Computed values

When TaV2C3 (P-62c) is calculated with PBE, the density of states within about 0.4 eV of the Fermi level is 0.649 states/eV per atom, the spin polarisation near the Fermi level is 0.90 % and the largest spin moment on one atom is 1.051 μB. We ran PBE on a thin (010)-oriented layer of zirconia (about 8 Å thick) and found that its ionization potential is 3.70 eV. We ran MACE-MPA-0 (machine-learned potential) on zinc silicon nitride (R3m) and found that its energy of formation is -0.54 eV per atom. When SnGeTe2 (Pmn2_1) is calculated with rVV10, the lattice constant a is 4.401 Å, the lattice constant b is 12.25 Å and the lattice constant c is 4.742 Å.